r2SCAN predicts that the (001) surface plane of orthorhombic Ga1 Mg1 Pd6 (Cmmm, #65) has a surface energy γ of 1.50 J/m2.

r2SCAN gives the (331) surface plane of cubic Co2 Ge1 Ti1 (Fm3̄m, #225) a surface energy γ of 2.40 J/m2.

r2SCAN predicts that the (101̄0) surface plane of hexagonal Ca1 Pd6 Sb4 (P6̄m2, #187) has a surface energy γ of 0.79 J/m2.

r2SCAN predicts that the (010) surface plane of monoclinic Ba2 O6 Te1 Zn1 (C2/m, #12) has a surface energy γ of 0.94 J/m2.

r2SCAN gives the (023) surface plane of orthorhombic Ni1 O5 Ti2 (Cmcm, #63) a surface energy γ of 0.87 J/m2.

r2SCAN+rVV10 gives the (0001) surface plane of rhombohedral O3 Sn2 (R3̄, #148) a surface energy γ of 0.13 J/m2.

r2SCAN predicts that the (101̄) surface plane of monoclinic Dy2 Hg3 (P2₁/m, #11) has a surface energy γ of 0.96 J/m2.

r2SCAN+rVV10 gives the (101̄1) surface plane of rhombohedral Hg1 In1 P1 Se1 (R3m, #160) a surface energy γ of 0.67 J/m2.

r2SCAN gives the (100) surface of SrPtSi (P213) a surface energy γ of 1.26 J/m2.

r2SCAN predicts that the (331) surface plane of cubic Mn3 Sn1 (Fm3̄m, #225) has a surface energy γ of 1.15 J/m2.

r2SCAN gives the (111) surface plane of cubic Ir1 Sr2 (Fm3̄m, #225) a surface energy γ of 0.54 J/m2.

r2SCAN gives the (311̄) surface plane of monoclinic Ga4 O7 Sr1 (C2/c, #15) a surface energy γ of 1.10 J/m2.

r2SCAN gives the (111) surface plane of MnP-type ZrTe (Pnma, #62) a surface energy γ of 0.92 J/m2.

r2SCAN predicts that the (011) surface of Sc2Al3 (Fdd2) has a surface energy γ of 1.49 J/m2.

r2SCAN+rVV10 gives the (112̄3) surface plane of rhombohedral Ag1 Bi3 (R3̄m, #166) (remark: perhaps lowered by a distortion) a surface energy γ of 0.56 J/m2.

r2SCAN gives the (010) surface of Mn2FeGa3 (Cmce) a surface energy γ of 1.43 J/m2.

r2SCAN+rVV10 gives the (114) surface of Sc3Ni4Si4 (Immm) (no spin) a surface energy γ of 2.13 J/m2.

r2SCAN+rVV10 predicts that the (103) surface plane of orthorhombic Hf1 S3 Sn1 (Pnma, #62) has a surface energy γ of 0.30 J/m2.

r2SCAN+rVV10 gives the (101) surface plane of orthorhombic B1 Ba1 Bi1 O4 (Pnma, #62) a surface energy γ of 0.46 J/m2.

r2SCAN gives the (130) surface plane of orthorhombic Cd1 Cs1 Dy1 Te3 (Cmcm, #63) a surface energy γ of 0.28 J/m2.

r2SCAN+rVV10 gives the (102̄) surface plane of triclinic Hg1 In6 Te4 (P1̄, #2) a surface energy γ of 0.43 J/m2.

r2SCAN+rVV10 predicts that the (114) surface of Al2TeSe2 (I41md) (remark: perhaps lowered by a distortion) has a surface energy γ of 0.71 J/m2.

r2SCAN gives the (100) surface plane of orthorhombic Mg3 Pt4 Sc1 (Pmma, #51) a surface energy γ of 1.27 J/m2.

r2SCAN gives the (102) surface of YNiC2 (Amm2) (no spin) a surface energy γ of 1.66 J/m2.